First-principles data

Sr$_2$Ga$_2$Bi (Cmmm), +3% biaxial strain in the (001) plane
functional: HSEsol+SOC
DOS near E$_F$ (about ±0.2 eV): 0.466 states/eV per atom
strain energy: 11.71 meV/atom
average in-plane normal stress (+ tensile, − compressive): 1.417 GPa

ordered In$_{0.6}$Al$_{0.4}$P (R3m)
functional: PBEsol
harmonic mean of the directional hole effective masses: 0.233 mₑ
modulus of rigidity (Hill average): 36.64 GPa
isotropic Young's modulus in the Voigt–Reuss–Hill (VRH) scheme: 94.35 GPa
elastic stiffness constant C$_{11}$: 129.9 GPa
elastic stiffness constant C$_{12}$: 49.50 GPa